We ran HSE06 on Sr$_{2}$TbPaO$_{6}$ (P2$_{1}$/c) (remark: 4f levels left out) and found that its theoretical VBM–CBM gap is 5.4 eV.
When C$_{21}$H$_{16}$O$_{3}$ (P2$_{1}$) is calculated with HSE06, the theoretical VBM–CBM gap is 3.5 eV.
When K$_{2}$Y$_{2}$PaSe$_{6}$ (C2/m) is calculated with HSE06, the theoretical VBM–CBM gap is 2.1 eV.
We ran HSE06 on KLiTl$_{2}$Cl$_{8}$ (I$\bar{4}$) and found that its theoretical VBM–CBM gap is 3.3 eV.
We ran HSE06 on Hg$_{2}$PdPuO$_{6}$ (C2/m) and found that its theoretical VBM–CBM gap is 2.0 eV.
We ran r2SCAN on Ba$_{6}$Ag$_{3}$Ge$_{5}$ (Cm) and found that its theoretical VBM–CBM gap is 0.0 eV.
We ran r2SCAN on Cs$_{2}$Tl$_{3}$F$_{5}$ (C2/m) and found that its theoretical VBM–CBM gap is 2.9 eV.
We ran r2SCAN on Cu4Zn4Ga (I4/mmm) and found that its theoretical VBM–CBM gap is 0.0 eV.
When Mn$_{3}$Ni (I4/mmm) is calculated with r2SCAN, the theoretical VBM–CBM gap is 0.0 eV.
We ran HSE06 on Ti$_{3}$Ni$_{3}$GeSi$_{2}$ (P$\bar{6}$2m) and found that its theoretical VBM–CBM gap is 0.0 eV.
When La4NiBr5 (Immm) is calculated with HSE06, the theoretical VBM–CBM gap is 0.0 eV.
When Ag$_{3}$PbCl$_{8}$ (Cm) is calculated with HSE06, the theoretical VBM–CBM gap is 0.0 eV.